Simulation summary

compound	symmetry	case	functional	remark	result
C	Fd-3m, no. 227	Pt on a lattice site, charge +1, spin 1/2, about C3v symmetry, nucleus: C with 4 C at 1.52 to 1.55 Å, 2.26 Å from the atom with the most spin, mean of 3 alike	PBEsol on HSE06 geometries	-	carbon-13 contact hyperfine coupling 32.4 MHz; anisotropic ¹³C HFC A_aniso (A∥ = A_iso + 2A_aniso) 3.67 MHz; atomic spin population (Voronoi partitioning) 0.031 electrons
ZnO (hexagonal, P63mc) with 6.25% Ge occupancy on the Zn site (2.6×10²¹ cm⁻³)	-	periodic charge-neutral dopants, lattice of the undoped crystal from r2SCAN, site point group m, no spin-orbit coupling	HSE06 on r²SCAN geometries	not checked against measurements	E_V(doped) − E_V(undoped) with the host cores aligned -0.072 eV; remaining spectral weight at the top of the valence band 67 %; Ge character of the VBM 0.5 %
a-InGaZnO4 (6.9 OH/nm²)	-	gain peak (mostly the antisymmetric C-H stretch of CH3 bonded to Al) in the infrared difference spectrum (after less before, reacting groups only, field normal to the surface, 20 cm-1 line width) of the step O-H* + AlMe3 → O-AlMe2* + CH4, supercell cross-section 1.2 nm²	r²SCAN+rVV10	such values missed their lab check in r2SCAN+rVV10; one small patch, and a learned potential made the glass; the product may have lower forms	harmonic frequency 3058 1/cm
aqueous cleavage of the Ge-Ge bond of Ge(OGeH3)3-GeH3 (a cluster model of germanium under its native oxide) by F⁻	-	3 extra explicit H2O, [etchant] = 1 M, associative pathway	r²SCAN-D4/SMD//B3LYP-D4	this method missed its lab check	relative Gibbs energy of the post-reaction complex (25 °C, separated reactants as zero) 12.1 kJ mol⁻¹
alpha-quartz SiO2	P3221	Zr on Si's site next to a vacancy of Si, net spin 0 μB at charge 0 and 1 μB at charge -1	r2SCAN	this method missed its lab check	trap level E_t − E_v (0/−) 1.64 eV; trap depth E_c − E_t (0/−) 4.97 eV
amorphous indium gallium zinc oxide with an atomic ratio of In:Ga:Zn = 2:3:1	-	O atom (neighbours Ga at 1.88 Å (which has 4 O), Ga at 1.93 Å (5 O), Zn at 2.17 Å (5 O), In at 2.29 Å (6 O)), defect-free, melt-quenched sample 5, broadened by 1 eV, energy scale aligned to the experimental peak of ZnO	LAK with a full core hole on r²SCAN geometries	such values missed their lab check; a learned potential made the glass	O K-edge absorption onset at a cross section of 0.25 Mb 532.32 eV; O K-edge XAS intensity-weighted average energy (IWAE, 528–548 eV) 538.89 eV; X-ray absorption peak energy E_p (O K edge, 1st of 3 peaks) 535.0 eV; O K-edge absorption peak energy (2nd of 3 peaks) 538.2 eV; O K-edge photoabsorption peak location (no. 3 of 3) 545.2 eV
Sb at the Σ13 (510)[001] symmetric tilt grain boundary in bcc Mo	-	substituting on the most compressed Mo site, one solute atom per 0.76 nm²	r2SCAN	this method missed its lab check	impurity segregation energy with respect to the substitutional position in bulk Mo (negative = attractive) -0.19 eV
OsAl	Pm-3m, no. 221	solute Cu atoms, rich limits from the elemental reference phases or the onset of spontaneous vacancy formation, neglecting secondary compound phases	r2SCAN	this method missed its lab check; this route is in doubt	activation energy for Os-vacancy-mediated diffusion at equilibrium under Os-rich conditions, referenced to the most stable site 4.28 eV; activation energy for Al-vacancy-mediated diffusion at equilibrium under Os-rich conditions, referenced to the most stable site 6.65 eV; activation energy for Os-vacancy-mediated diffusion at equilibrium under Al-rich conditions, referenced to the most stable site 3.39 eV; activation energy for Al-vacancy-mediated diffusion at equilibrium under Al-rich conditions, referenced to the most stable site 9.30 eV
tetragonal BaTiO3	P4mm, no. 99	Ar interstitial	r2SCAN	the perfect host is probably unstable at 0 K; the guest may have taken a host atom's site	argon Bader net charge at a total defect charge of +2 -0.03 e; argon Bader net charge at a total defect charge of 0 -0.04 e
single C atom inserted into amorphous Ta4N	-	mean of the per-cell values	r²SCAN on a learned potential's geometries	a learned potential made the glass; too high, as those sites weren't relaxed in DFT	median energy of its other sites above the most stable 2.24 eV
(001)-oriented polar orthorhombic Hf0.5Zr0.5O2 (space group Pca2_1) between short-circuited (110)-oriented tungsten electrodes	-	8 cation planes thick, ordered alloy, bcc W strained to fit the film, abrupt single-domain model, polarization counted from cubic fluorite, with Pt in place of the metal of the electrode's first plane at its top interface, at the top electrode	LDA on r²SCAN+rVV10 geometries	the same calculation in r2SCAN+rVV10 missed its lab check; an electrode reconstructed; includes any change in the interface's bonding	n-type SBH difference between polarization states (away from minus toward the electrode) -0.81 eV
WSe2	-	Se knock-on, 2H polytype, 3 W bonds, 150-atom cell, 0 K, lattice relaxed with r2SCAN+rVV10, recoil direction [-1 0.24 0.76 0.03], 38° from a bond, straight path passing 1.0 Å from the Se atom 3.1 Å ahead	r²SCAN molecular dynamics	-	peak kinetic energy of any non-PKA atom (27.1 eV recoil) 6.3 eV; peak kinetic energy of any non-PKA atom (29.7 eV recoil) 7.5 eV